Within HSE06, Ba6Sr2Pd in Fm-3m (remark: doubtful: it includes the strain energy of another functional's geometry) is found to have a ΔE<sub>f</sub> of -0.20 eV per atom.

The (10-10) surface of Ti3ZnN in P63/mmc (9.8 Å film) was studied in LDA, where its work function Φ equals 4.35 eV.